MgCaOS [P2$_{1}$/m], 50% unlike-species pairs, Pm ordering; BLYP; energy difference ΔE with respect to the R3m ordered configuration: -1.854 meV atom⁻¹
ordered ZnS$_{0.5}$Se$_{0.5}$ [Ima2]; HSE06 (remark: doubtful: it includes the strain energy of another functional's geometry); energy difference ΔE with respect to the R3m ordered configuration: -1.296 meV atom⁻¹
In2PAs [Ima2]; PBE+D3 (remark: doubtful: it includes the strain energy of another functional's geometry); energy difference ΔE with respect to the R3m ordered configuration: -0.599 meV atom⁻¹
PbSnSTe [P2/m]; WC (remark: doubtful: it includes the strain energy of another functional's geometry); energy difference ΔE with respect to the R3m ordered configuration: 1.393 meV atom⁻¹
ordered AlP$_{0.5}$As$_{0.5}$ [P$\bar{4}$m2]; PBEsol; energy difference ΔE with respect to the R3m ordered configuration: -1.515 meV atom⁻¹
Cs2CdSeSO6 [R-3m], ordered, space group R-3m, 0% unlike pairs; PBEsol; energy difference ΔE with respect to the R3m ordered configuration: 2.102 meV atom⁻¹
ordered AlP$_{0.5}$Sb$_{0.5}$ [Ima2]; PBEsol; energy difference ΔE with respect to the R3m ordered configuration: -7.334 meV atom⁻¹
Al$_{2}$CO (aluminum monoxycarbide) [P$\bar{4}$m2]; PBE+D4 (remark: doubtful: it includes the strain energy of another functional's geometry); energy difference ΔE with respect to the R3m ordered configuration: -172.8 meV atom⁻¹
B$_{2}$NP [Ima2]; PBEsol (remark: doubtful: it includes the strain energy of another functional's geometry); energy difference ΔE with respect to the R3m ordered configuration: -13.58 meV atom⁻¹
CuAu-I Ga$_{0.5}$Al$_{0.5}$As; PBE (remark: doubtful: it includes the strain energy of another functional's geometry); energy difference ΔE with respect to the R3m ordered configuration: 0.844 meV atom⁻¹